MACE-MPA-0 (machine-learned potential) predicts that an indium atom occupying a carbon lattice site (InC) in CSi₇ in Pmm2, orthorhombic (1-in-4 replacement) has a substitution energy of -0.4 eV.
r²SCAN predicts that an arsenic atom occupying a silicon lattice site (AsSi) (site 5 of 11) in PbSi₁₁ in P3m1, trigonal (1-in-44 replacement) has a substitution energy of 0.5 eV.
LDA gives a selenium atom occupying an arsenic lattice site (SeAs) (site 5 of 6) in GaB₅As₆ in Cm, monoclinic (1-in-18 replacement) (remark: doubtful: it includes the strain energy of another functional's geometry) a substitution energy of 1.4 eV.
PBEsol predicts that Al substituting for Hf in Mg2GeHfO6 in R3 (1 in 4) has a substitution energy of 3.8 eV.
PBEsol gives a germanium atom occupying a gallium lattice site (GeGa) in GaInO₃ in R3c, rhombohedral (1-in-8 replacement) a substitution energy of 1.4 eV.
PBE gives Si substituting for Ga (site 1 of 4) in InGa2N3 in P3m1 (1 in 12) (remark: doubtful: it includes the strain energy of another functional's geometry) a substitution energy of -0.3 eV.
PBE predicts that B substituting for Si (site 2 of 2) in 4H-SiC in P63mc (1 in 16) (remark: doubtful: it includes the strain energy of another functional's geometry) has a substitution energy of 2.4 eV.
PBEsol gives Zn substituting for Ga (site 3 of 5) in Ga5AlAs6 in P3m1 (1 in 20) a substitution energy of 0.7 eV.
PBE gives a lead atom occupying an indium lattice site (PbIn) in InGaAsBi in R3m, rhombohedral (1-in-7 replacement) (remark: doubtful: it includes the strain energy of another functional's geometry) a substitution energy of 0.8 eV.
rSCAN predicts that a hafnium atom occupying a lead lattice site (HfPb) (site 2 of 2) in Pb₂BiLiO₆ in R3, rhombohedral (1-in-6 replacement) (remark: doubtful: it includes the strain energy of another functional's geometry) has a substitution energy of -8.3 eV.
vdW-DF gives an antimony atom occupying a niobium lattice site (SbNb) in WNbS₄ in P6̄m2, hexagonal (1-in-4 replacement) (remark: doubtful: it includes the strain energy of another functional's geometry) a substitution energy of 5.2 eV.
PET-OMat-S (machine-learned potential) predicts that a niobium atom occupying a tungsten lattice site (NbW) in C40 tungsten disilicide (1-in-9 replacement) has a substitution energy of -0.9 eV.
PBE predicts that a tungsten atom occupying a tantalum lattice site (WTa) in TaTiC₂ in R3̄m, rhombohedral (1-in-8 replacement) (remark: doubtful: it includes the strain energy of another functional's geometry) has a substitution energy of 1.6 eV.
PET-OMat-S (machine-learned potential) gives an iron atom occupying a nickel lattice site (FeNi) in NiTiSi₂ in Pmmm, orthorhombic (1-in-8 replacement) a substitution energy of 0.5 eV.
LDA predicts that a germanium atom occupying a phosphorus lattice site (GeP) (site 3 of 3) in Ga₂PAs in C2, monoclinic (1-in-9 replacement) (remark: doubtful: it includes the strain energy of another functional's geometry) has a substitution energy of 1.3 eV.
PBEsol predicts that a silver atom occupying a magnesium lattice site (AgMg) (next to 2 P and 2 Se) in Mg₄P₂Se in P4/mmm, tetragonal (1-in-16 replacement) (remark: doubtful: it includes the strain energy of another functional's geometry) has a substitution energy of 1.7 eV.
LDA gives a phosphorus atom occupying a nitrogen lattice site (PN) in B1 zirconium mononitride (1-in-16 replacement) (remark: doubtful: it includes the strain energy of another functional's geometry) a substitution energy of 3.9 eV.
MACE-MPA-0 (machine-learned potential) gives As substituting for S (site 1 of 2) in Ge6S2SeTe3 in P1 (1 in 4) (remark: doubtful) a substitution energy of 0.5 eV.
PBEsol+D3(BJ) predicts that Sb substituting for Si (site 2 of 2) in SnSi2N4 in P21/m (1 in 8) (remark: doubtful: it includes the strain energy of another functional's geometry) has a substitution energy of 6.2 eV.
r2SCAN+rVV10 predicts that a nitrogen atom occupying an oxygen lattice site (NO) (next to 2 Ta) in NbTaO₅ in Pm, monoclinic (1-in-20 replacement) has a substitution energy of 5.3 eV.
RPBE gives Zn substituting for Al (site 4 of 5) in GaAl5As6 in P3m1 (1 in 15) (remark: doubtful: it includes the strain energy of another functional's geometry) a substitution energy of 1.2 eV.
MACE-MPA-0 (machine-learned potential) predicts that a nitrogen atom occupying a sulfur lattice site (NS) in rock-salt scandium monosulfide (1-in-16 replacement) has a substitution energy of 0.3 eV.
PBEsol gives a tin atom occupying an antimony lattice site (SnSb) (site 3 of 3) in Al₂In₄As₃Sb₃ in P3m1, trigonal (1-in-9 replacement) a substitution energy of 0.9 eV.
PBEsol gives Al substituting for Si (site 3 of 6) in SiGe in P1 (1 in 12) (remark: doubtful: it includes the strain energy of another functional's geometry) a substitution energy of 0.7 eV.
r2SCAN+D3(BJ) gives P substituting for S (site 2 of 5) in MgCd2Zn2S5 in R3m (1 in 20) (remark: doubtful: it includes the strain energy of another functional's geometry) a substitution energy of 3.6 eV.
LDA gives an iridium atom occupying a platinum lattice site (IrPt) in Cu3Au-type Cu₃Pt (1-in-8 replacement) (remark: doubtful: it includes the strain energy of another functional's geometry) a substitution energy of 1.1 eV.
PBE gives a zinc atom occupying a bismuth lattice site (ZnBi) (site 1 of 2) in FeBi₂ScO₆ in R3, rhombohedral (1-in-6 replacement) (remark: doubtful) a substitution energy of 1.3 eV.
PBE predicts that a sulfur atom occupying an arsenic lattice site (SAs) (next to 1 Ga and 3 In) in CuPt-ordered GaInAs₂ (1-in-14 replacement) (remark: doubtful: it includes the strain energy of another functional's geometry) has a substitution energy of -0.7 eV.
PET-OMat-S (machine-learned potential) gives an aluminum atom occupying a silicon lattice site (AlSi) (5-fold site) in IrLaSi₃ in I4mm, tetragonal (1-in-15 replacement) a substitution energy of 0.3 eV.
r²SCAN gives an iron atom occupying a titanium lattice site (FeTi) in TiZr₂HfO₈ in I4̄, tetragonal (1-in-4 replacement) a substitution energy of 7.7 eV.
SevenNet-l3i5 (machine-learned potential) gives a copper atom occupying a calcium lattice site (CuCa) in rock-salt calcium selenide in Fm3̄m, cubic (1-in-16 replacement) a substitution energy of 4.5 eV.
r²SCAN gives a gallium atom occupying a silicon lattice site (GaSi) (5-fold site) in RhLaSi₃ in I4mm, tetragonal (1-in-15 replacement) a substitution energy of 0.0 eV.